formula	space group	case	theory	remark	result
La4NiCu3	Pm	-	r²SCAN	metallic, and in good metals electrons carry most of the heat	bulk over shear modulus 5.21; longitudinal sound speed 3.08 km/s; transverse sound speed 1.20 km/s; mean sound speed 1.36 km/s; Debye temperature 140 K; minimum lattice thermal conductivity 0.37 W/(m K)
C13H10N4O4	P-1	-	r2SCAN+rVV10	-	calculated band gap 2.0 eV
C19H14FN3O3	P-1	-	r2SCAN+rVV10 shifted to the HSE06 gap	-	onset of direct absorption at 1 per μm 3.52 eV; calculated onset above band gap 0.03 eV; onset of direct absorption at 10 per μm 3.61 eV; direct absorption at 589 nm 0.00 per μm; efficiency of an ideal solar cell 0.5 μm thick by direct absorption 1.1 %
ordered Cs$_{0.5}$Na$_{1.5}$U$_2$MoO$_{10}$	P$\bar{1}$, No. 2	-	r²SCAN	-	distance to the next valence band 0.19 eV
C$_{40}$H$_{24}$N$_2$Ni$_2$O$_{10}$	P$\bar{1}$, No. 2	-	r2SCAN+rVV10	-	bulk modulus 15 GPa
LaMg$_5$Ru$_2$	P4$_2$/ncm, No. 138	-	r²SCAN	-	calculated band gap 0.0 eV
Cu$_3$InSr$_4$	Pmm2, No. 25	-	r²SCAN	-	mean Bader basin volume (Sr) 24.2 Å³; mean Bader basin volume (Cu) 34.3 Å³; mean Bader basin volume (In) 43.4 Å³
Ga$_2$MgTe$_4$	I422, No. 97	-	HSE	-	calculated band gap 0.2 eV
F$_8$Tl$_3$U	I4/mmm, No. 139	-	r2SCAN+U	-	net magnetic moment 0.1 μB per atom
Al$_3$CuGe$_2$ScY$_2$	Amm2, No. 38	-	r²SCAN	-	bulk modulus 92 GPa
PbFCl-type BaClF	-	-	r2SCAN shifted to the HSE06 gap	-	onset of direct absorption at 1 per μm 7.57 eV; calculated onset above band gap 0.73 eV; onset of direct absorption at 10 per μm 8.16 eV; direct absorption at 589 nm 0.00 per μm; efficiency of an ideal solar cell 0.5 μm thick by direct absorption 0.0 %
ordered LaPdSb$_{0.5}$As$_{0.5}$	P$\bar{6}$m2, No. 187	Mössbauer hyperfine parameters of 121Sb	r²SCAN	-	isomer shift against InSb (Sb) 2.12 mm/s; quadrupole coupling (Sb) 2.66 mm/s; field gradient Vzz (Sb) -6.07 ×10²¹ V/m²; field gradient's asymmetry (Sb) 0.00
Ir$_5$PtRh$_4$	C2/m, No. 12	-	r²SCAN	-	unscreened plasma energy of free electrons 7.72 eV; least unscreened plasma energy over polarisations 7.03 eV; plasmonic quality −ε1/ε2 at 633 nm 0.85; sunlight absorbed by an opaque piece 18 %; daylight through a 10 nm film 9 %; width of hyperbolic range 0.00 eV
Co$_4$PtV	P6/mmm, No. 191	-	r²SCAN	-	absorption of a small sphere in water (400 to 700 nm) 9.7 μm²/μm³; absorption of a small sphere in water (700 to 1350 nm) 3.8 μm²/μm³
Ag$_4$Rb$_2$S$_3$	C2/m, No. 12	-	r²SCAN	-	hole mass (along b) 0.18 m_e; hole mass (along c) 1.3 m_e; hole mass (normal to the bc plane) 9.6 m_e
Cu$_2$MnNi$_9$	P4/mmm, No. 123	-	r²SCAN	-	mean Bader basin volume (Mn) 9.9 Å³; mean Bader basin volume (Ni) 11.0 Å³; mean Bader basin volume (Cu) 10.5 Å³
C$_{18}$H$_6$Ag$_2$N$_{14}$	P2$_1$/c, No. 14	-	r2SCAN+rVV10	-	field gradient Vzz (Ag) -11.2 ×10²¹ V/m²; field gradient's asymmetry (Ag) 0.75
C$_5$H$_8$N$_6$O	P2$_1$/c, No. 14	-	r2SCAN+rVV10	-	electrons per atom (filled shells, C 2p) 2.3; band centre from the valence band top (filled shells, C 2p) -6.01 eV; electrons per atom (filled shells, H 1s) 0.5; band centre from the valence band top (filled shells, H 1s) -8.49 eV; electrons per atom (filled shells, O 2p) 4.8; band centre from the valence band top (filled shells, O 2p) -3.51 eV
MgPd$_6$Zr	P4/mmm, No. 123	-	r²SCAN	-	electrons per atom (filled shells, Zr 4d) 2.8; band centre from the Fermi level (filled shells, Zr 4d) -2.95 eV; electrons per atom (filled shells, Pd 4d) 9.4; band centre from the Fermi level (filled shells, Pd 4d) -2.71 eV
TiCu2Zn4	Cmmm	-	r²SCAN	-	states at the Fermi level 0.32 per eV per atom
Mg$_2$Ni$_2$PdSc$_5$	P4/mbm, No. 127	-	r²SCAN	-	reflectance (450 nm) 52 %; reflectance (550 nm) 50 %; reflectance (633 nm) 57 %; reflectance (650 nm) 59 %
MgGa	P4/mmm	-	r²SCAN	-	permittivity at 633 nm (ε1) -9.2; permittivity at 633 nm (ε2) 12
LiPb$_2$Sr$_2$	C2/m, No. 12	-	HSE	-	calculated band gap 0.0 eV
CaNi$_2$Sn	P6$_3$/mmc, No. 194	-	r²SCAN	-	resistivity times mean free path along worst axis 29.2 ×10⁻¹⁶ Ω m²